First-principles data

rutile TiO2/HfO2 (001) superlattice, 7 and 1 cation planes in turn, stress-free, space group Pmna, the ideal rutile cell's axes a ≤ b / DFT (LDA) (remark: not checked against measurements) / unit-cell dimension a: 4.585 Å / lattice constant b: 4.585 Å / unit-cell dimension c: 2.956 Å / V/f.u.: 31.08 Å^3 / maximum absolute deviation of the lattice angles α, β, γ from 90°: 0.4 deg
β-Ga2O3 (C2/m), Si on Ga's site, tetrahedral Ga site, charge +1, no free-carrier scattering, 1e20 defects/cm³ / r²SCAN + T-matrix and Boltzmann transport (remark: this method missed its lab check on dopants that give free carriers; the longest shear waves are probably too slow) / avg. phonon-defect scattering rate (ΔM only, f = 1 THz): 0.027 ns⁻¹
zinc-blende Si0.5Ge0.5 (F-43m, no. 216), interstitial Sn diffusion, an ordered alloy, path: the lowest for long-range travel, charge 0 / DFT-PBEsol (remark: not checked against measurements) / migration barrier: 1.04 eV
zincite (zinc oxide), migration of the Li_Zn–V_Zn pair, path: the lowest for long-range travel within one plane, charge -3 / DFT (r2SCAN) (remark: the pair may not be bound; a rival form or path lies close; a loosely converged saddle; not checked against measurements) / lowest principal value of the migration dipole tensor, P_saddle − ⟨P_ground⟩ with the ground state averaged over its orientations (positive when it dilates the lattice): -8.6 eV / intermediate principal value of the saddle-point elastic dipole tensor relative to the orientation-averaged ground state (positive = expansive): -3.3 eV / largest eigenvalue of ΔPij = Pij(saddle) − ⟨Pij(ground state)⟩ averaged over orientations (positive for lattice expansion): -0.3 eV
anatase TiO2 with 1 Al for Ti and 1 Sb for Ti in 8 formula units, lowest arrangement found, stress-free, space group P-42m, the ideal anatase cell's axes a ≤ b, single domain at 0 K and fixed strain / DFT (LDA) (remark: the same calculation in r2SCAN+rVV10 missed its lab check) / secant permittivity along b between ±1 MV/cm: 34.6 / b-axis polarisation at 1 MV/cm relative to zero field: 2.97 μC cm⁻² / energy stored per unit volume in a 1 MV/cm field parallel to b: 1.48 J/cm³
ZnO (P63mc) with Cd on 2.78% of the Zn sites (1.2×10²¹ cm⁻³), periodic array of neutral dopants, at the undoped r2SCAN lattice, no spin-orbit coupling / LAK on r²SCAN geometries (remark: not checked against measurements) / doped-to-undoped conduction band velocity ratio at the filling level for one electron per dopant, corrected for supercell band folding: 0.99 / unfolded CB spectral weight at EF assuming 1 e⁻ per dopant: 98 % / Cd-derived fraction of the conduction band (CB) at the nominal Fermi level for one electron per impurity: 3.4 % / fraction of the conduction band on the replaced host atom prior to doping, at the filling level for one electron per dopant: 1.2 %
adsorbed PF3 on Al/Ir-terminated IrAl(110) / RPBE//rev-vdW-DF2 (remark: the same calculation in rev-vdW-DF2 missed its lab check) / adsorbate binding energy (negative = attractive): -1.43 eV / E_form (ref. HF(g), PH3(g), H2(g)): -2.44 eV
substitutional Mo on Si sites at the MoSi2(110)/TiN(111) interface (tetragonal MoSi2, Ti-terminated TiN), one antisite atom per 0.71 nm², matched at 4:9 surface cells, rotated by 0.1°, TiN strained by 0.9% and 0.6% / DFT (r2SCAN) (remark: not checked against measurements; an idealized interface, with no sites tried inside the TiN; the conductor would break within itself first) / surface segregation energy E_seg^surf relative to the antisite in bulk MoSi2, antisite on the MoSi2 fracture surface (negative if bound): -3.04 eV
gaseous AsO2H, name: hydridodioxoarsenic / PBE0-D3(BJ)//ωB97X-D3(BJ) (remark: not checked against measurements) / vertical ionisation energy (VIE): 11.71 eV / adiabatic ionization potential: 11.27 eV / VEA: 0.81 eV / electron affinity (adiabatic): 2.14 eV / E(neutral) − E(anion) at the anion's equilibrium geometry: 2.95 eV
the reaction NH* + O* → OH* + N* on Si-terminated ZrSi2(021) (axes c < a < b) / harmonic transition-state theory on r²SCAN+rVV10//rev-vdW-DF2 (remark: the same calculation in rev-vdW-DF2 missed its lab check on barriers) / common logarithm of the rate constant of the forward reaction in s⁻¹ per site, at 200 °C and unit coverages: 1.5 / common logarithm of the rate constant of the forward reaction in s⁻¹ per site, at 300 °C and unit coverages: 3.5 / common logarithm of the rate constant of the forward reaction in s⁻¹ per site, at 400 °C and unit coverages: 4.9 / base-10 logarithm of the per-site reverse rate constant in s⁻¹ at 300 °C and unit coverages: 8.2
an isolated pair of neutral H and N atoms, lowest electronic state found, head-on collision, by centre-of-mass energy / scalar-relativistic ωB97M-V (remark: not checked against measurements) / minimum internuclear distance at a collision energy of 1000 eV: 0.0700 Å
bare Ru(0001), reaction [C5H6O2]H* + HfCp(NMe2)3 → [C5H6O2]Hf(C5H5)(NMe2)2* + HNMe2 (HfCp(NMe2)3 = (cyclopentadienyl)tris(dimethylamido)hafnium) at a full inhibitor layer of acetylacetone (enol) (bound by Hacac → C5H7O2* + ½ H2; 2.5 per nm²), less one molecule per cell,, 1.57 nm² cell, gas at 10 Pa / transition-state theory on r²SCAN+rVV10 (remark: not checked against measurements; with estimated vibrations) / log10 of the net turnover frequency in s⁻¹ at 150 °C, neglecting competing reactions: 4.1 / log10 of the net turnover frequency in s⁻¹ at 250 °C, neglecting competing reactions: 2.9 / log10 of the net turnover frequency in s⁻¹ at 350 °C, neglecting competing reactions: 1.4
CsCl-type NiAl Σ3 (111)[1-10] symmetric tilt boundary with interstitial O, 1.76 solute atoms per nm² / LAK + Landauer transport (remark: the same calculation in r2SCAN missed its lab check on pure metals' clean boundaries; may not be converged) / added area-specific resistance vs. the undoped boundary: 0.12 fΩ m² / areal resistance: 0.838 fΩ m² / ⟨R⟩, average electron reflection probability: 47.5 % / Landauer G/A: 0.5665 ×10¹⁵ S/m²
non-crystalline SiBCN with 8 atom % H (represented by Si28B24N54C8H10), reaction Si-N + HF → Si-F + H-N of one molecule with one Si-N bond, at one 1.86 Å bond picked for a low transition state, with the attacked Si bonded to 3 N and 1 C, and the leaving N to 3 Si at angles of 107° and 119° to the bond / PBE0-D3(BJ) on r²SCAN+rVV10 geometries (remark: not checked against measurements; the glass is a bond-switching model; this glass's gap and easiest reactions may be those of defects) / energy of the pre-reaction complex relative to the gas-phase molecule and the bare glass: -0.82 eV
the gas-phase reaction CoI2 → CoI + I / a collision-limit estimate on r²SCAN-D4//PBE0-D3(BJ) (remark: not checked against measurements; spin-orbit coupling is treated only roughly) / maximum possible log10 k∞ at 200 °C, k∞ in s⁻¹: -16.4 / maximum possible log10 k∞ at 300 °C, k∞ in s⁻¹: -10.7 / maximum possible log10 k∞ at 400 °C, k∞ in s⁻¹: -6.7
CaF2(111), ligand transfer F* + SiCl4 → Cl* + SiFCl3, which hands Cl to a top Ca atom (originally bonded to 7 F), 1.52 nm² cell / r²SCAN+rVV10 / length of the newly formed Cl-Ca bond in the product: 2.81 Å
SiH(a) → H(a) + Si(a) on the TaSi2(10-12) surface terminated by Si / rev-vdW-DF2 (remark: not checked against measurements) / reaction energy E_rxn, non-interacting separate adsorbates: 0.02 eV
reaction Rh(C2H4)2Cp(g) + 9 NH3(g) → Rh(s) + 9 HCN(g) + 31/2 H2(g) / ωB97M-V with measured sublimation enthalpies (remark: this method missed its lab check) / enthalpy of reaction at 298 K: 15.10 eV
reaction Hhfac* → hfac* + H* on Al-terminated θ-CuAl2(001), Hhfac: hexafluoroacetylacetone (enol), hfac: hexafluoroacetylacetonate / harmonic transition-state theory on r²SCAN+rVV10//rev-vdW-DF2 (remark: the same calculation in rev-vdW-DF2 missed its lab check on barriers; the surface itself rearranges) / base-10 logarithm of the per-site reverse rate constant in s⁻¹ at 300 °C and unit coverages: 3.4
an adatom of Cr on free-standing monolayer 2H-MoSe2 / hybrid DFT (HSE06) (remark: such values missed their lab check) / (+1/0) level relative to the valence band maximum: 1.21 eV / donor ionization energy (+1/0): 0.76 eV / position of the +1/0 defect transition level relative to E_vac: -4.51 eV
(0001) face of beta-Si3N4 carrying 6.0 NH2 sites and 6.0 NH sites per nm², band of the symmetric C-H stretch of CH3 bonded to N (4 modes per cell) at the reacting site after the step N-H* + Hf(NMe2)4 → N-Hf(NMe2)3* + HNMe2, 1.5 nm² cell / r²SCAN+rVV10 (remark: such values missed their lab check in r2SCAN+rVV10; the product may have lower forms) / ν̃_harm of the band's lowest-wavenumber component: 2890 cm-1 / upper end of the band's harmonic frequency range: 2933 cm-1 / harmonic wavenumber for polarization perpendicular to the surface: 2922 cm-1 / IR frequency in the harmonic approximation, with the E-field along the surface: 2906 cm-1
removal of one chlorine atom from an isolated SnCl4(NH3) molecule to leave SnCl3(NH3) / PBE0-D3(BJ)//ωB97X-D3(BJ) (remark: not checked against measurements) / ΔE_diss(0 K): 3.32 eV
gaseous GeEtCl2, name: dichloro(ethyl)germanium / ωB97M-V without VV10//ωB97X-D3(BJ) (remark: not checked against measurements) / average static electronic dipole polarizability: 12.9 Å^3
TiO2(001) (anatase, hydroxylated, terminal OH at 4.7 nm⁻²), N atom (in C8H25HfN4; bonded to 2 C and Hf; one of 2 alike) of reacted Hf(NMe2)4 (turned into C8H25HfN4 (with H from the slab, on O and Ti)), coverage 0.78 per nm² / PBEsol ΔSCF on r²SCAN+rVV10 geometries (remark: not checked against measurements; the real surface's full reconstruction is left out; other products may be lower) / N 1s XPS chemical shift vs. N bonded to 2 C and one Hf in gaseous tetrakis(dimethylamido)hafnium: -0.02 eV